First-principles data

When Al2PBi [I-42d] is calculated with PBEsol, the heat of formation is -0.19 eV per atom. We ran rSCAN on Ca2ScN3 [Immm] and found that its heat of formation is -0.99 eV per atom. We ran mBEEF on GaNbO4 [I-4, no. 82] and found that its heat of formation is -2.59 eV per atom. We ran HSE06 on ScAlSn [Cmcm] and found that its heat of formation is -0.45 eV per atom.